Calculated properties

PtCoMnMg [P4̄2m, tetragonal] was studied in r2SCAN meta-GGA, where its formation energy per atom equals -0.4 eV atom⁻¹.

Rh₁₂Mn₂MoCr [I4/mmm, tetragonal] was studied in r2SCAN meta-GGA, where its formation energy per atom equals -0.2 eV atom⁻¹.

Sn₂CuNi₈Pd [P3m1, trigonal] was studied in AM05 (remark: doubtful: it includes the strain energy of another functional's geometry), where its formation energy per atom equals -0.1 eV atom⁻¹.

Within MS-PBEl, Pb₂Ba₂As₂O [I4/mmm, tetragonal] (remark: doubtful: it includes the strain energy of another functional's geometry) is found to have a formation energy per atom of -0.9 eV atom⁻¹.